Computed values

trigonal CdZnSe2 (cadmium zinc selenide) (space group P3m1, no. 156), (11-20) surface plane, 4.2 Å slab by HSE06@PBE → ionization potential (IP) 6.66 eV
tetragonal Ag-Ni-Sn compound Ag2NiSn (space group P4/nmm, no. 129) by DFT (PBEsol) → K_0 119 GPa
ZrTiN2 (space group P4/mmm) by rVV10 → density of states N(E) averaged over approximately E_F ± 0.2 eV 0.443 states/eV per atom, average Fermi velocity 6.861 10⁵ m/s
YInO3 (space group R32), neutral O vacancy (site 2 of 2), 30-atom cell, from the pure elements by TPSS (remark: doubtful: it includes the strain energy of another functional's geometry) → formation energy E_f 4.29 eV
2H β-gallium monoselenide, two-dimensional structure, 2L by PBE+D4 → E_vac − E_CBM 4.08 eV [experimental value: GaSe (phase not stated): electron affinity = 3.35 eV]
rock salt lutetium monobismuthide (001) surface, 18.4 Å slab by vdW-DF-cx → work function φ 3.92 eV
rhombohedral Y2ScInN4 (yttrium scandium indium nitride) (space group R3m, no. 160) by DFT-LDA → harmonic average of the effective mass of holes over crystal directions 0.422 m_e
cubic Ta4Co2N (tantalum cobalt nitride) (space group Fd-3m, no. 227) by DFT (PBE) → formation energy -0.56 eV per atom
monoclinic Ga3AsSb2 (space group Cm, no. 8), Zn(Ga) (next to 2 As and 2 Sb), substituted fraction x = 1/15 by DFT (PBEsol) → length of lattice vector a 7.305 angstrom, cell length b 12.62 angstrom, lattice constant c 4.200 angstrom, average distance from the impurity site to the 4 nearest atoms 2.537 angstrom, per-atom volume change ΔV/V_0 -0.616 %
WGeSi (space group I4mm), neutral Si-on-Ge antisite, 27-atom cell, from the pure elements by DFT (PBEsol) → formation energy E_f -0.62 eV
wurtzite cadmium monoxide (11-20) surface, 5.5 Å slab by HSEsol → ionization potential (IP) 6.65 eV
rhombohedral CuSrBaO2Br (11-20) surface (space group R3m, no. 160), 8.2 Å slab by DFT (PBE) → ionization potential (IP) 3.17 eV
Ge3Si3N8 (space group R3), neutral N vacancy (next to 2 Ge and 1 Si), 28-atom cell by DFT-LDA (remark: doubtful: the moment doesn't fit the electron count, so bands are partly filled on this k-mesh) → total spin moment m_s of the cell 0.629 Bohr magnetons, highest spin magnetic moment among all atomic sites 0.149 Bohr magnetons
TiCd (space group P4/nmm), (100) surface, 10.0 Å film by DFT (PBE) → work function φ 3.17 eV
wurtzite magnesium selenide (10-10) surface, 11.0 Å slab by DFT (PBEsol) → E_vac − E_CBM 3.67 eV
rhombohedral SnSiGe2 (space group R3m, no. 160), neutral Ge(Si), simulation box of 28 atoms by DFT (PBEsol) → density of states N(E) averaged over approximately E_F ± 0.4 eV 0.070 states/eV per atom
trigonal Al3In3Sb2PAs3 (space group P31m, no. 157) by DFT (PBEsol) → electron effective mass m* 0.05 m_e
Au-Ga compound AuGa2, film, in (111) orientation,, ~7 Å thick by PBEsol+SOC → density of states N(E) averaged over approximately E_F ± 0.2 eV 0.422 states/eV per atom
rhombohedral Sc3PO7 (space group R3m, no. 160), F(O) (4-fold site), F doping level: 3.57% by DFT (PBEsol) (remark: doubtful: the moment doesn't fit the electron count, so bands are partly filled on this k-mesh) → calculated largest E_g near the Fermi energy 4.626 eV, calculated occupied-unoccupied gap 0.000 eV
tetragonal K2HgO2 (potassium mercury oxide) (space group I4/mmm, no. 139), (100) surface plane, 3.9 Å slab by DFT (PBEsol) → surface energy γ 0.27 J/m²
tetragonal CdZn2Te3 (cadmium zinc telluride) (space group I-4m2, no. 119), (100) surface plane, 6.6 Å slab by DFT (PBEsol) → average nearest-neighbor distance 2.632 angstrom, geometric slab thickness excluding atomic radii 4.888 angstrom, shortest interatomic distance d_min 2.587 angstrom
TiN (titanium(III) nitride), (001) surface plane, 4.2 Å slab by DFT (PBEsol) → work function φ 2.63 eV [experimental value: TiN (Fm-3m): work function = 3.75 eV]
monoclinic Ag-Al compound AgAl4 (100) surface (space group C2/m, no. 12), 8.2 Å slab by DFT-LDA (remark: doubtful: it includes the strain energy of another functional's geometry) → surface energy γ 1.16 J/m²
orthorhombic YSc5N6 (yttrium scandium nitride) (space group Cmmm, no. 65), (010) surface plane, 13.6 Å slab by DFT (r2SCAN) → ionization potential (IP) 3.94 eV